pristine (111) facet of Rh, ordered monolayer of the alkyne C14H26 (R-C≡CH → RCC* + ½ H2, R = dodecyl) by BEEF-vdW on rev-vdW-DF2 geometries (remark: this kind of calculation missed its lab check) → packing density with the lowest energy per molecule (out of 4.02, 4.6 and 5.36) 5.36 molecules/nm²
bare tetragonal SrTiO3(001), TiO2-ended, ordered monolayer of the phosphonic acid C18H39O3P (R-PO(OH)2 → RPO3H* + H*, R = octadecyl, H* on a surface anion) by r2SCAN+rVV10 on rev-vdW-DF2 geometries (remark: this kind of calculation missed its lab check) → packing density with the lowest energy per molecule (out of 2.2, 3.3 and 4.95) 3.30 molecules/nm²
pristine NiAl(110), ordered monolayer of the thiol C4H10S (R-SH → RS* + ½ H2, R = butyl) by r2SCAN+rVV10 on rev-vdW-DF2 geometries (remark: this kind of calculation missed its lab check) → packing density with the lowest energy per molecule (out of 3.46 and 4.33) 4.33 molecules/nm²
bare Al(111), ordered monolayer of the alcohol C12H26O (R-OH → RO* + ½ H2, R = dodecyl) by optB88-vdW on rev-vdW-DF2 geometries (remark: this kind of calculation missed its lab check) → packing density with the lowest energy per molecule (out of 3.63, 4.15 and 4.84) 4.15 molecules/nm²
pristine (100) facet of Cu, ordered monolayer of the sulfonic acid C10H5F17O3S (R-SO3H → RSO3* + ½ H2, R = 1H,1H,2H,2H-perfluorodecyl) by rev-vdW-DF2 (remark: this kind of calculation missed its lab check) → packing density with the lowest energy per molecule (out of 2.25, 2.63 and 3.16) 2.63 molecules/nm²
pristine (111) facet of Pt, ordered monolayer of the carboxylic acid C3H6O2 (R-COOH → RCOO* + ½ H2, R = ethyl) by optB88-vdW on rev-vdW-DF2 geometries (remark: this kind of calculation missed its lab check) → packing density with the lowest energy per molecule (out of 3.75, 4.28 and 5) 5.00 molecules/nm²